Simulation summary

At the B2GP-PLYP-D3(BJ)//ωB97X-D3(BJ) level, the gas-phase dissociative ionization e⁻ + SiMe2(OMe) → SiMe(OMe)⁺ + CH3 + 2 e⁻ (remark: not checked against measurements) shows a thermochemical threshold at 0 K of 9.98 eV.
At the CCSD(T)//ωB97X-D3(BJ) level, the gas-phase dissociative ionization e⁻ + RuI4 → RuI3⁺ + I + 2 e⁻ (remark: not checked against measurements; includes a large, rough spin-orbit shift; a ground state's spin is unsure) shows a thermochemical threshold at 0 K of 10.14 eV.
At the r2SCAN-D4//ωB97X-D3(BJ) level, the gas-phase dissociative ionization e⁻ + ZrCl4(OH2) → ZrCl3(OH2)⁺ + Cl + 2 e⁻ (remark: not checked against measurements) shows a thermochemical threshold at 0 K of 11.17 eV.
According to r2SCAN-D4//ωB97X-D3(BJ), the appearance of Cl⁺ from gaseous ZnClBr under electron impact (co-products: ZnBr + 2 e⁻) (remark: not checked against measurements) has a thermochemical threshold at 0 K of 17.36 eV.
At the B2GP-PLYP-D3(BJ)//ωB97X-D3(BJ) level, the gas-phase ion-pair formation e⁻ + SiF3(OiPr) → SiF2(OiPr)⁺ + F⁻ + e⁻ (remark: not checked against measurements) shows a thermochemical threshold at 0 K of 11.15 eV.
According to B2GP-PLYP-D3(BJ)//ωB97X-D3(BJ), the dissociative (e,2e) ionization of gas-phase V(NH₂)₃ to NH₂⁺ and neutral V(NH₂)₂ (remark: not checked against measurements) has a thermochemical threshold at 0 K of 14.49 eV.
According to CCSD(T)//ωB97X-D3(BJ), the gas-phase dissociative ionization e⁻ + HfF2(NMe2) → HfF2⁺ + NMe2 + 2 e⁻ (remark: not checked against measurements) has a thermochemical threshold at 0 K of 11.68 eV.
According to r2SCAN-D4//ωB97X-D3(BJ), the gas-phase dissociative ionization e⁻ + AlBr2I → AlBr2⁺ + I + 2 e⁻ (remark: not checked against measurements) has a thermochemical threshold at 0 K of 10.99 eV.
At the ωB97M-V//ωB97X-D3(BJ) level, the dissociative (e,2e) ionization of gas-phase Si₂H₅Cl to SiH₃⁺ and neutral SiH₂Cl (parent molecule: chlorodisilane) (remark: not checked against measurements) shows a thermochemical threshold at 0 K of 11.26 eV.
At the PBE0-D3(BJ)//ωB97X-D3(BJ) level, the gas-phase ion-pair formation e⁻ + Ru(cod)(CO)3 → Ru(cod)(CO)2⁻ + CO⁺ + e⁻ (cod: 1,5-cyclooctadiene) (remark: not checked against measurements) shows a thermochemical threshold at 0 K of 14.35 eV.
At the B2GP-PLYP-D3(BJ)//ωB97X-D3(BJ) level, dissociative electron capture by Mo(OH) in the gas phase to form Mo⁻ and OH (remark: not checked against measurements) shows a thermochemical threshold at 0 K of 3.08 eV.
At the ωB97M-V//ωB97X-D3(BJ) level, the gas-phase dissociative electron attachment e⁻ + HfCp(NH2)3 → HfCp(NH2)2 + NH2⁻ (remark: not checked against measurements) shows a thermochemical threshold at 0 K of 3.75 eV.